Formula; experimental value; Theory; Lattice constant a [Å]; Lattice constant c [Å]
ZrAl3-type Pd3Tl; a = 4.117, c = 15.274 Å (D023); DFT-PBEsol; 4.101; 15.33